rVV10 predicts that Cl substituting for S in In6Se5S (P3m1) (1 in 4) (remark: doubtful) has a net spin magnetic moment per cell of 0.333 μ_B and a maximum local spin moment of 0.031 μ_B.

r2SCAN+SOC predicts that CuInGa₃ (P2₁/m) has a DOS near E_F (about ±0.2 eV) of 0.299 states/eV per atom.

MACE-MPA-0 (machine-learned potential) predicts that YInSn (P3m1) has a G_H of 25.95 GPa, a polycrystalline Young's modulus (Hill) of 67.47 GPa, a second-order elastic constant C11 of 109.4 GPa, a second-order elastic constant C12 of 40.95 GPa, a second-order elastic constant C13 of 41.77 GPa and a second-order elastic constant C33 of 60.35 GPa.

DFT-HSE06 gives neutral Si on the Ge site (SiGe) in SiGe (P4₁22) (64-atom supercell) a calculated largest energy gap near the Fermi level of 1.003 eV and a calculated energy separation between the highest filled and lowest empty states of 1.003 eV. Experimentally, Si0.5Ge0.5 (alloy, amorphous) has an optical gap of 1.43 eV (film, hydrogenated a-Si,Ge:H, about 50 at.% Ge, magnetron sputtered, Tauc plot).

rev-vdW-DF2 gives a sheet of rhombohedral CrCl3 (R-3) (2 layers) an electron affinity (EA) of 5.04 eV.

r2SCAN+rVV10 gives neutral vanadium on the Au site in V₂NiAu (P4/mmm) (32-atom supercell) a DOS near E_F (about ±0.4 eV) of 1.019 states/eV per atom.

DFT-HSE06 predicts that a neutral Nb vacancy (VNb) in BaTi₂Nb₂O₆ (P4/mmm) (33-site supercell, all Δμ = 0 relative to the elemental phases) has a ΔE_f of 2.47 eV.

DFT-r2SCAN predicts that neutral Sb on the P site (SbP) (site 1 of 3) in GaAlPSb (P3m1) (48-atom supercell) has a mean outward NN displacement Δr around the defect of 0.168 Å and a maximum atomic displacement in the host lattice of 0.200 Å.

DFT-r2SCAN predicts that Mg₄FeRh₅ (P4/mmm) has an atomic volume of 14.5 Å³ per atom.

r2SCAN+rVV10 predicts that Ba incorporated on the K sublattice (BaK) in KH₃O₂ (P2₁/c) (1 of 8 replaced) has a calculated largest energy gap near the Fermi level of 4.760 eV and a calculated energy separation between the highest filled and lowest empty states of 0.000 eV.

rMS-RPBEl predicts that RbCuFCl₂ (I4/mcm) has a DOS near E_F (about ±0.4 eV) of 0.213 states/eV per atom.

r2SCAN-L predicts that neutral N in an interstitial position (Nᵢ) in HfZr₅C₅ (P1̄) (33-site supercell, all Δμ = 0 relative to the elemental phases) (remark: doubtful: it includes the strain energy of another functional's geometry) has a ΔE_f of -4.54 eV.